Calculated properties

r2SCAN+rVV10 run on dried amorphous SiO2, with strained, exposed Si and 1.4 free OH per nm², surface Si atom (bonded to 4 O, and to O of the adsorbate; 0.8 Å below the adsorbate-free surface's top heavy atom) beside intact adsorbed Hf(MeCp)2Me(OMe), coverage 0.69 per nm² (remark: one small patch, and a learned potential made the glass; the surface is metastable, as it has a lower form) finished: shortest bond length Si-O = 1.67 Å, longest bond length Si-O = 1.97 Å, bond length Si-O (to the adsorbate) = 1.70 Å